With LDA, we obtain for Na2FeGeS4 [C2, no. 5] (120-degree spiral spin configuration) a maximum site-projected spin moment of 3.140 μB and an energy referenced to the calculation started from parallel spins of 1.221 meV per Fe atom.
Calculations on BaYMn4P4 [P4/mmm, no. 123] (pressure: 4.5 GPa) with PBEsol yield a volumetric strain of -3.630 %.
Calculations on Sr2Sb3AsP2 [P1] with HSE06 yield an atomic volume of 29 Å³/atom.
With SevenNet-l3i5 (machine-learned potential), we obtain for Pb2HfZrO6 [Fm-3m, no. 225] a wavenumber of the lowest-lying optical phonon at the Brillouin zone centre (negative if imaginary) of -166.2 1/cm.
Calculations on USn [I41/amd] with LDA yield a magnetic moment per atom of 1.1 μB/atom.
With OFR2, we obtain for In2Al3As3P2 [Imm2, no. 44] a calculated minimum direct band gap of 1.284 eV.
Calculations on Pt2Pd3Cu [P4/mmm] (-0.8% uniaxial strain along [100]) with r2SCAN yield a unit cell dimension c of 11.40 angstrom, a density of 14.84 g/cm3, a mean nearest-neighbour (NN) spacing of 2.676 angstrom, a distance from copper to the closest atom in its first coordination shell of 2.609 angstrom, a longest Cu bond length in the first coordination shell of 2.765 angstrom and an average transverse strain of 0.301 %.
With BEEF-vdW, we obtain for CrTe5 [Cmcm, no. 63] a near-Fermi-level density of states (DOS, window half-width ≈ 0.4 eV) of 0.457 states/eV per atom, a spin polarization near EF of 63.49 % and a maximum site-projected spin moment of 2.627 μB.